Calculated properties

DFT (r2SCAN) run on PrOs₂B₂ (Fddd) finished: density of states at the Fermi level with spin-orbit coupling = 0.37 per eV per atom